{"compound": "CH3CH(CH2)NC(CH3)O adsorbed on the Co (0001) facet", "method": "rev-vdW-DF2", "shortest adsorbate-to-substrate C–Co bond distance [Å]": 2.06, "shortest adsorbate-to-substrate H–Co bond distance [Å]": 1.83, "shortest adsorbate-to-substrate N–Co bond distance [Å]": 2.10, "shortest adsorbate-to-substrate O–Co bond distance [Å]": 1.96, "C–H bond length in the adsorbate [Å]": 1.15, "longest C–C bond in the adsorbed species [Å]": 1.54}